Calculated properties

We ran PBEsol on HSE06 geometries on interstitial C in α-quartz SiO2 in P3221 (charge -1, spin 1/2, about C1 symmetry, nucleus: O with 1 C at 1.33 Å and 1 Si at 1.84 Å, part of the defect, 1.33 Å from the atom with the most spin) and found that its isotropic ¹⁷O hyperfine coupling a is -26.9 MHz, its axial ¹⁷O hyperfine coupling b (A∥ = a + 2b) is -37.4 MHz and its net spin on the atom (in its Voronoi cell) is 0.220 electrons.

We ran r2SCAN ΔSCF on r2SCAN+rVV10 geometries on an O atom (in C4H9O; bonded to C, and to 3 Ru of the surface) of reacted butanal (turned into C4H9O (with H from the slab, on Ru)) on Ru(0001), with a full layer of H in fcc hollows (coverage 0.99 per nm²) (remark: not checked against measurements; other products may be lower) and found that its core-level O 1s binding-energy shift (relative to O bonded to C in gaseous butanal, after adding the adsorbate-free surface's work function) is -1.98 eV, its initial-state part of the O 1s shift (relative to O bonded to C in gaseous butanal, after adding the adsorbate-free surface's work function) is 2.14 eV and its final-state (screening) part of the O 1s shift (relative to O bonded to C in gaseous butanal, after adding the adsorbate-free surface's work function) is -4.12 eV.

When the gas-phase dissociative electron attachment e⁻ + Hdmamp → CH3C(CH2)(CH3)OH + NMe2⁻ (parent molecule: 1-dimethylamino-2-methyl-2-propanol) is calculated with r2SCAN-D4//ωB97X-D3(BJ) (remark: not checked against measurements), the thermochemical threshold energy at 0 K is 2.55 eV.

We ran DD-RSH-CAM on Te replacing Sb in AlSb in #216 and found that its distance from the Te atom to its nearest neighbour, Al (charge -1) is 2.69 Å and its displacement of the Te atom from the lattice site (charge -1) is 0.25 Å.

When an O atom (bonded to 1 In, 1 Ga and 1 Zn; 2.99 Å from the defect) at an O vacancy (charge +2; the missing O was bonded to 1 In and 2 Ga; nearest metals In at 2.2 Å, Ga at 3.0 Å, Ga at 3.0 Å, Zn at 3.1 Å and Ga at 3.4 Å) in amorphous multicomponent oxide with In, Ga and Zn cations in a mole ratio of 1:1:2 is calculated with r2SCAN meta-GGA (remark: not checked against measurements; a learned potential made the glass; without the cell's charged background, about 0.2 eV higher per unit of positive charge; with the core hole its sign may differ), the initial-state O 1s binding-energy shift (relative to its element's mean in the defect-free film) is 0.17 eV and the initial-state O 1s binding-energy shift (relative to the same atom without the defect) is 0.26 eV.

We ran ωB97M-V//r2SCAN+rVV10 on the ligand transfer F* + GaCl3 → Cl* + GaFCl2, which hands Cl to the added Al atom (originally bonded to 5 F) on alpha-AlF₃ (011̄2) slab with one surplus AlF₃ formula unit on the surface (1.92 nm^2 surface supercell) (remark: not checked against measurements) and found that its adsorption energy before reaction (negative if bound) is -1.94 eV, its reaction energy (from the separated reactants to the separated products) is 0.65 eV, its reaction energy (from the separated reactants to the adsorbed products, before desorption) is -0.92 eV and its desorption energy of the gaseous product is 1.57 eV.

When the aqueous cleavage of the Si-O bond of Si(OH)2-O in the ring Si(OH)2O(SiH2O) (a cluster model of strained SiO2) by HF2⁻ (3 further explicit waters, etchant at 1 mol/L, associative path) is calculated with DLPNO-CCSD(T)/CBS//B3LYP-D4 plus ωB97M-V/SMD solvation (remark: this method missed its lab check; the change with temperature is unreliable), the log10 of the Eyring rate per bond in s⁻¹ (80 °C, 1 mol/L of etchant) is 7.4.

We ran binary-encounter-Bethe (BEB) theory on Hartree-Fock orbitals with an ωB97M-V threshold on gaseous HCl (name: hydrogen chloride) (remark: not checked against measurements) and found that its total electron-impact ionization cross section at 200 eV is 2.76 Å², its total electron-impact ionization cross section at 500 eV is 1.58 Å² and its total electron-impact ionization cross section at 1000 eV is 0.943 Å².